Crystal  Space group  Method  Minimum palladium–aluminum bond distance d_min [angstrom]  Minimum gold–aluminum bond distance d_min [angstrom]  Minimum lanthanum–gold bond distance d_min [angstrom]
tetragonal Al2AuPdLa  P4/nmm, tetragonal  r2SCAN  2.52  2.58  3.36